Calculated properties

crystal; space group; theory; theoretical band gap [eV]
NaAgBr₂; P4/mmm; hybrid DFT (HSE06); 2.4
ReBe₂; P6₃/mmc; DFT (r2SCAN); 0.0